Crystal; Symmetry; System; Functional; Remark; Result
Hf(NMe2)4 adsorbed on Ir(111), with a quarter layer of O in fcc hollows (2×2); -; 0.98 intact molecules per nm²; vdW-DF2; -; shortest adsorbate–surface Hf–O distance 2.23 Å
Ruddlesden-Popper Sr4Ti3O10 with 2 Al for Ti and 1 O vacancy in 2 formula units; -; lowest arrangement found, stress-free, space group Amm2; r2SCAN+rVV10; not checked against measurements; "proportion of the valence band edge derived from oxygen states 0.98; Ti contribution to the conduction band minimum 0.95"
reaction CuCl* + Al* → AlCl* + Cu* on Cu(111); -; -; r2SCAN+rVV10//rev-vdW-DF2; this method puts whole depositions too far uphill; ΔE_rxn (species adsorbed separately) -0.77 eV
monoanion [Sb(C2O4)(OH)2]⁻ in water solution; -; "seesaw, singlet, ligand bound by 2 carboxyl O; ligand, in any protonation state: oxalate"; B3LYP-D4/C-PCM with 12 explicit outer waters; -; "average Sb–O(carboxyl) bond length 2.253 Å; average Sb–O(hydroxide) bond length 2.035 Å; number of H-bonds donated by the solute to the outer waters 2; H-bond count with outer waters (solute as acceptor) 7"
indium gallium oxide (amorphous, 1 In per 1 Ga); -; O atom (neighbours Ga at 1.85 Å (which has 5 O), In at 2.02 Å (6 O), In at 2.22 Å (6 O)), pristine, quenched model 2, 1 eV broadening, energies calibrated against the measured ZnO peak; r2SCAN with a full core hole; "not checked against measurements; a learned potential made the glass"; "O K-edge XAS peak cross-section (1st of 5 peaks) 0.74 Mb; O K-edge XANES peak height (absolute cross section, 2nd of 5 peaks) 0.89 Mb; absolute height of the 3rd of 5 oxygen K-edge absorption peaks 0.58 Mb; O K-edge NEXAFS peak height (absolute cross section, 4th of 5 peaks) 0.80 Mb; O K-edge NEXAFS peak height (absolute cross section, 5th of 5 peaks) 0.40 Mb"
gas-phase reaction SeCl(OH) → SeCl + OH; -; -; PBE0-D3(BJ); not checked against measurements; "bond strength as the dissociation enthalpy at T = 298 K 265.4 kJ/mol; entropy of reaction, ΔS_rxn (T = 298 K, P = 1 bar) 131 J/(mol K)"
the gas-phase dissociative electron attachment e⁻ + GaH3(OH2) → GaH2(OH2) + H⁻; -; -; B2GP-PLYP-D3(BJ)//ωB97X-D3(BJ); not checked against measurements; thermochemical onset at 0 K 2.94 eV
unimolecular decomposition of C5F12(g) to CF3CF2CF2CF2CF2(g) and F(g); -; parent molecule: perfluoropentane; B2GP-PLYP-D3(BJ)//ωB97X-D3(BJ); not checked against measurements; bond dissociation energy at 0 K 5.17 eV
hydroxylated α-cristobalite SiO2(101) (single silanols, 4.9 OH/nm²); -; "C atom (in C3H8Si; bonded to 2 H and Si) of the adsorbed product of the step O-SiMe3* + H → O-SiMe2(CH2)* + H2 (earlier: SiMe3(NMe2) binds at O-H and loses NMe2 as HNMe2), surface coverage 0.61 nm⁻²"; r2SCAN ΔSCF on r2SCAN+rVV10 geometries; "not checked against measurements; the product may have lower forms; about the mean of a spin-split line"; ΔBE_initial(C 1s) vs. C bonded to 3 H and Si in SiMe3(NMe2)(g) 1.31 eV
the Σ35 (513)[11-2] symmetric tilt grain boundary in diamond-cubic Si; -; -; RPA; "not checked against measurements; a coarse k-mesh"; grain boundary energy 0.489 J m-2
amorphous HfO2 with 6.7 OH/nm²; -; reaction O-H* + HfCp2Me2 → O-Hf(C5H5)Me2* + CpH (HfCp2Me2 = bis(cyclopentadienyl)dimethylhafnium), at a gas pressure of 10 Pa, in a 1.19 nm² simulation cell; transition-state theory on optB88-vdW//r2SCAN+rVV10; "r2SCAN+rVV10 missed its lab check on sticking probabilities; one patch of a glass that a learned potential made; with estimated vibrations"; decadic logarithm of the rate coefficient in s⁻¹ for reaction out of the adsorbed state at 250 °C -0.6
bare Ru(0001); -; "reaction MoCl5 → MoCl4* + Cl* at a full inhibitor layer of aniline (bound by aniline → C6H6N* + ½ H2; 1.9 per nm²), 1.57 nm² cell, gas at 10 Pa"; transition-state theory on r2SCAN+rVV10; "not checked against measurements; an unconfirmed saddle; other bonds change too; the inhibitors move aside, over an unknown barrier; with estimated vibrations"; "log10 of the site-normalised net rate (s⁻¹) at 250 °C, parallel reactions not considered 4.1; log10 of the site-normalised net rate (s⁻¹) at 400 °C, parallel reactions not considered 4.1; log10 of the site-normalised net rate (s⁻¹) at 550 °C, parallel reactions not considered 4.0"
the aqueous cleavage of the Si-Si bond of SiF2-Si on an edge of a ten-atom cage cut from silicon and capped with H, as on a (100) face (a cluster model of silicon) by OH⁻; -; 3 further explicit waters, etchant at 1 mol/L, associative path; ωB97M-V/SMD//B3LYP-D4; "this method missed its lab check; no saddle was found, so a constrained structure stands in for it"; "ΔG at 25 °C from the separated reactants to the first transition state (Si–O bond formation with hydrogen transfer) 38.6 kJ/mol; ΔG‡ of TS2 (Si–Si scission, 25 °C) measured from the separated reactants -43.2 kJ/mol"
Zn-doped tetragonal (P42/nmc) Hf0.5Zr0.5O2 with Zn on 3.12% of cation sites and compensating vacancies on 1.56% of O sites; -; -2% biaxial strain relative to the polar phase's (111) plane, lowest-energy orientation for this phase, one Zr16Hf15ZnO63 SQS cell; r2SCAN+rVV10; the tetragonal cell is distorted, and is tetragonal only on average; "average AIM (Bader) charge of Zn 1.36 e; average AIM (Bader) charge of Hf 2.73 e; average AIM (Bader) charge of Zr 2.69 e; average AIM (Bader) charge of O -1.35 e"
pristine molybdenum (110) substrate; -; "C atom (in CH3; bonded to 3 H, and to 3 Mo of the surface) of reacted SiMe3(NMe2) (split into C4H12NSi (on Mo) and CH3 (on Mo)), surface coverage 0.89 nm⁻²"; r2SCAN+rVV10; other products may be lower; "smallest bonded C–H distance 1.11 Å; maximum bond distance r_max(C–H) 1.13 Å; min. C-Mo bond length (to surface) 2.28 Å; max. C-Mo bond length (adsorbate-substrate) 2.48 Å; vertical offset Δz from the highest non-H atom of the pre-adsorption surface 1.7 Å"
amorphous InGaZnO4; -; "In atom (bonded to 5 O; 2.73 Å from the defect) at an O vacancy holding one H (charge -1; as H on metal; the missing O was bonded to 1 In and 3 Zn; nearest metals In at 1.4 Å, Zn at 2.2 Å, Zn at 2.4 Å, Zn at 3.0 Å and In at 3.2 Å)"; HSE06 on r2SCAN geometries; "such values missed their lab check, which had only other elements; a learned potential made the glass; metals trap two of the electrons, and in HSE06 such forms are almost never as stable as charge +1; includes a lasting rearrangement of the glass"; quadrupole coupling constant C_Q of ¹¹⁵In 286 MHz
amorphous mixed oxide of indium, gallium and zinc in the atomic proportions 1:1:2; -; metal atom (of those within 4 Å) whose 1s level changes most at interstitial H (charge +1); LAK ΔSCF on r2SCAN geometries; "not checked against measurements; a learned potential made the glass; without the cell's charged background, about 0.2 eV higher per unit of positive charge; some sites include a lasting rearrangement of the glass"; "In 3d core-level shift (CLS) averaged over 4 In sites and referenced to the mean In binding energy in the defect-free film 0.17 eV; In 3d BE shift vs. the defect-free film's In mean (lowest of 4 In sites) 0.01 eV; maximum ΔEB(In 3d) over 4 In-occupied sites, referenced to the mean for In in the defect-free film 0.26 eV; Zn 2p core-level shift (CLS) averaged over 12 Zn sites and referenced to the mean Zn binding energy in the defect-free film 0.21 eV; Zn 2p BE shift vs. the defect-free film's Zn mean (lowest of 12 Zn sites) -0.30 eV; maximum ΔEB(Zn 2p) over 12 Zn-occupied sites, referenced to the mean for Zn in the defect-free film 0.59 eV"
β-phase Si3N4 (0001) surface with areal densities of 6.0 NH2/nm² and 6.0 NH/nm²; -; gain peak (mostly the scissor of NH2 bonded to two Si) in the infrared difference spectrum (after less before, reacting groups only, field normal to the surface, 20 cm-1 line width) of the step N-H* + MoF6 → N-MoF5* + HF, slab model with a cell area of 1.5 nm²; r2SCAN+rVV10; "such values missed their lab check in r2SCAN+rVV10; the product may have lower forms"; ν̃_harm 1583 1/cm
trigonal Ni2Al3; #164; aluminum-site cobalt (Co_Al), Al(2d) site; r2SCAN meta-GGA; -; "defect relaxation volume (180-site supercell) -1.7 Å³; nearest defect atom–Ni distance 2.41 Å; Bader net charge of the cobalt atom forming the defect 0.00 e; on-site magnetic moment of the Co point defect, component along the net moment of the supercell 1.96 Bohr magnetons"
an isolated pair of neutral Ti and Sn atoms; -; lowest electronic state found, head-on collision, by centre-of-mass energy; scalar-relativistic CCSD(T); not checked against measurements; r_min(E = 3000 eV) 0.4205 Å
the aqueous equilibrium [Ru(NO3)2(H2O)4]⁺ + NO3⁻ ⇌ [Ru(NO3)3(H2O)3] + H2O; -; ligand, in any protonation state: nitrate; PBE0-D3(BJ)/SMD//B3LYP-D4 with no outer waters; "the same calculation in ωB97M-V/SMD missed its lab check; the method's mean absolute error on like measurements is 8.8 log units"; log₁₀ K_bind (25 °C) 3.5
the gas-phase dissociative electron attachment e⁻ + CdBr → Cd + Br⁻; -; -; ωB97M-V//ωB97X-D3(BJ); not checked against measurements; thermochemical onset at 0 K -1.74 eV
RuAl(110) + 8.0 F/nm² (adsorbed on the bare surface); -; in-plane supercell area: 1.00 nm2; r2SCAN+rVV10; "a rebuilt layer, which a real surface needn't reach; from a provisional projection; r2SCAN+rVV10's magnetism here may be an artefact"; "initial mean ICOHP of intact Al–Ru backbonds, surface Al later bonded to 1 added F -1.80 eV; mean ICOHP of remaining aluminum–ruthenium back bonds after the modification at surface Al attached to 1 added F -1.96 eV"
Hf/1H-MoS2 monolayer with one upper-face S monovacancy (one Hf atom, no substrate); -; -; RPBE on r2SCAN+rVV10 geometries; "not checked against measurements; from below, a trap on the path costs more to leave"; "out-of-plane diffusion barrier across the sheet from the top side, from the landing site 4.78 eV; Ea for penetration of the sheet from below, from the landing site 1.46 eV"